{"formula": "Li2SrZr2N4", "sg": "R-3m", "xc": "DFT-HSE06", "calculated Eg^dir [eV]": 2.44, "calculated density [g/cm^3]": 5.25, "energy relative to the most stable decomposition products [meV atom⁻¹]": 10}
{"formula": "Na₄Sn₂Sb₂IBr", "sg": "R3m, no. 160", "xc": "HSE06+D3", "calculated Eg^dir [eV]": 1.87, "calculated density [g/cm^3]": 4.49, "energy relative to the most stable decomposition products [meV atom⁻¹]": 27}
{"formula": "Cs₂I₄O₁₁", "sg": "P2₁, no. 4", "xc": "DFT-HSE06", "calculated Eg^dir [eV]": 4.64, "calculated Eg^SOC [eV]": 4.51, "calculated density [g/cm^3]": 4.58, "energy relative to the most stable decomposition products [meV atom⁻¹]": -25}
{"formula": "marcasite-type RuTe₂", "sg": "Pnnm, no. 58", "xc": "DFT-r2SCAN", "calculated Eg^dir [eV]": 1.26}
{"formula": "Be₅Ge₂Si₃N₁₀", "sg": "P4̄m2, no. 115", "xc": "DFT-HSE06", "calculated Eg^dir [eV]": 4.65, "calculated Eg^SOC [eV]": 4.59, "calculated density [g/cm^3]": 4.01, "energy relative to the most stable decomposition products [meV atom⁻¹]": 17}
{"formula": "Li₅SrMgBi₂Sb", "sg": "R3m, no. 160", "xc": "HSE06+D3", "calculated Eg^dir [eV]": 1.71, "calculated density [g/cm^3]": 5.41}
{"formula": "Cs₂BiVO₆", "sg": "Pnma, no. 62", "xc": "DFT-HSE06", "calculated Eg^dir [eV]": 2.73}
{"formula": "Ga₄Si₂As₂TeSe₃", "sg": "P3m1, no. 156", "xc": "DFT-HSE06", "calculated Eg^dir [eV]": 1.45}
{"formula": "spinel CdAl2S4", "sg": "Fd-3m", "xc": "DFT-HSE06", "calculated Eg^dir [eV]": 3.54, "expt.": "CdAl2S4 (tetragonal, I-4): band gap = 4.2 eV (approximate)"}
{"formula": "As2O2Se", "sg": "P1", "xc": "DFT-HSE06", "calculated Eg^dir [eV]": 3.03}
{"formula": "Na₄Ba₃Ge₂N₆", "sg": "C2/m, no. 12", "xc": "DFT-HSE06", "calculated Eg^dir [eV]": 2.49}
{"formula": "9R perovskite BaSiO₃", "xc": "DFT-HSE06", "calculated Eg^dir [eV]": 5.59, "calculated Eg^SOC [eV]": 5.32}
{"formula": "Ba₃TiO₅", "sg": "P4/ncc, no. 130", "xc": "r²SCAN+U", "calculated Eg^dir [eV]": 3.38}
{"formula": "kyanite (Al2SiO5)", "sg": "P-1", "xc": "PBE0", "calculated Eg^dir [eV]": 8.59, "calculated density [g/cm^3]": 3.67, "energy relative to the most stable decomposition products [meV atom⁻¹]": 12, "expt.": "band gap = 9.4 eV (kyanite, 300 K, normal-incidence specular reflectance), density = 3.675 g/cm³ (kyanite, 298 K, X-ray diffraction)"}
{"formula": "B₆TeO₁₂", "sg": "R3̄, no. 148", "xc": "DFT-HSE06", "calculated Eg^dir [eV]": 5.76}
{"formula": "HfZrRu₂Te₂", "sg": "P4̄m2, no. 115", "xc": "DFT-r2SCAN", "calculated Eg^dir [eV]": 0.97}
{"formula": "HgZn2Te3", "sg": "Cmc21", "xc": "DFT-HSE06", "calculated Eg^dir [eV]": 1.37, "calculated density [g/cm^3]": 6.39, "energy relative to the most stable decomposition products [meV atom⁻¹]": 9}
{"formula": "Na₂BiSbSe₄", "sg": "C2, no. 5", "xc": "DFT-r2SCAN", "calculated Eg^dir [eV]": 0.84}
{"formula": "AgScSe₂", "sg": "Fd3̄m, no. 227", "xc": "DFT-HSE06", "calculated Eg^dir [eV]": 2.31}
{"formula": "Na3LaB2S6", "sg": "P21/c", "xc": "DFT-HSE06", "calculated Eg^dir [eV]": 3.73, "calculated density [g/cm^3]": 2.54, "energy relative to the most stable decomposition products [meV atom⁻¹]": 27}
{"formula": "Zr₂TiGeO₈", "sg": "I4̄, no. 82", "xc": "DFT-HSE06", "calculated Eg^dir [eV]": 5.19}
{"formula": "KCuHgSiTe₄", "sg": "P3₁, no. 144", "xc": "DFT-HSE06", "calculated Eg^dir [eV]": 1.18}
{"formula": "TlGeTaO₅", "sg": "C2/c, no. 15", "xc": "DFT-HSE06", "calculated Eg^dir [eV]": 2.72, "calculated Eg^SOC [eV]": 2.68}
{"formula": "AlSi4C4N", "sg": "Cmc21", "xc": "DFT-HSE06", "calculated Eg^dir [eV]": 3.76}